Computed values

We ran PBE on O at the N position (O_N) (site 3 of 8) in monoclinic GeSi2N4 (Pm) (1 in every 16 substituted) (remark: doubtful: it includes the strain energy of another functional's geometry) and found that its substitution energy is -0.1 eV.
We ran MACE-MPA-0 (machine-learned potential) on the neutral Te vacancy (V_Te) (next to 3 Ge and 3 Sc) in trigonal Sc2Ge2Te5 (P-3m1) (relative to the pure elements, supercell of 36 atoms) (remark: doubtful: it includes the strain energy of another functional's geometry) and found that its defect formation energy is 2.2 eV.
When a (111) film of CuNi3 (about 8 Å thick, with Pt for the outermost Cu) is calculated with AM05, the net moment is 0.5 μB/atom.
We ran PBE0@PBE on Cd5HgS2Se4 (P3m1) and found that its calculated widest gap near the Fermi level is 1.754 eV and its calculated gap between filled and empty levels is 1.754 eV.
When a neutral Ti-on-Al antisite defect (Ti_Al) (site 2 of 4) in orthorhombic Ti3Al5 (Pmmm) (supercell of 32 atoms, under titanium-rich conditions) is calculated with PET-OMAD-S (machine-learned potential), the defect formation energy is 0.2 eV.
We ran r2SCAN on monoclinic ordered PbSe0.5Te0.5 (Pm) and found that its lattice constant a is 7.787 Å, its lattice constant b is 4.495 Å and its lattice constant c is 11.05 Å.
We ran PBE on rhombohedral CdZn4S4Te (R3m) and found that its volume is 23 Å³/atom.
When monoclinic W2Ta2SeSTe6 (Pm) is calculated with MACE-MPA-0 (machine-learned potential), the bulk modulus is 23 GPa.